DFT results

ordered In<sub>0.5</sub>Al<sub>0.5</sub>N in #33 was studied in GLLB-SC, where its calculated difference between the direct and fundamental band gaps (GLLB-SC) equals 0.00 eV.
ordered PbBr<sub>0.5</sub>Cl<sub>1.5</sub> in #12 was studied in GLLB-SC, where its calculated difference between the direct and fundamental band gaps (GLLB-SC) equals 0.12 eV.
Within GLLB-SC, CdMg<sub>2</sub>Te<sub>3</sub> in #9 is found to have a calculated difference between the direct and fundamental band gaps (GLLB-SC) of 0.00 eV.
Within GLLB-SC, PdNa<sub>2</sub>O<sub>2</sub> in #71 is found to have a calculated difference between the direct and fundamental band gaps (GLLB-SC) of 0.44 eV.
Within GLLB-SC, tetragonal zircon BiVO4 in I41/amd is found to have a calculated difference between the direct and fundamental band gaps (GLLB-SC) of 0.00 eV.
Within GLLB-SC, As16S17 in P1 is found to have a calculated difference between the direct and fundamental band gaps (GLLB-SC) of 0.00 eV.
Within GLLB-SC, In<sub>4</sub>Sc<sub>2</sub>O<sub>9</sub> in #165 is found to have a calculated difference between the direct and fundamental band gaps (GLLB-SC) of 0.10 eV.
Within GLLB-SC, Pd<sub>3</sub>Nb<sub>2</sub>Se<sub>8</sub> in #55 is found to have a calculated difference between the direct and fundamental band gaps (GLLB-SC) of 0.08 eV.
Within GLLB-SC, Sr3Si2As4 in C2/c is found to have a calculated difference between the direct and fundamental band gaps (GLLB-SC) of 0.00 eV.
AlMg<sub>2</sub>AgTe<sub>4</sub> in #121 was studied in GLLB-SC, where its calculated difference between the direct and fundamental band gaps (GLLB-SC) equals 0.00 eV.
Within GLLB-SC, ordered Mg<sub>0.8</sub>Cd<sub>0.2</sub>Te in #156 is found to have a calculated difference between the direct and fundamental band gaps (GLLB-SC) of 0.00 eV.
Within GLLB-SC, SrBa<sub>2</sub>TeO<sub>6</sub> in #148 is found to have a calculated difference between the direct and fundamental band gaps (GLLB-SC) of 0.10 eV.
calcite-type InBO3 in R-3c was studied in GLLB-SC, where its calculated difference between the direct and fundamental band gaps (GLLB-SC) equals 0.47 eV.
Within GLLB-SC, SrAs<sub>2</sub>O<sub>6</sub> in #162 is found to have a calculated difference between the direct and fundamental band gaps (GLLB-SC) of 0.23 eV.
Within GLLB-SC, strontium orthotellurate (Sr<sub>3</sub>TeO<sub>6</sub>) in #14 is found to have a calculated difference between the direct and fundamental band gaps (GLLB-SC) of 0.15 eV.
Zn<sub>2</sub>Ge<sub>3</sub>O<sub>8</sub> in #212 was studied in GLLB-SC, where its calculated difference between the direct and fundamental band gaps (GLLB-SC) equals 0.06 eV.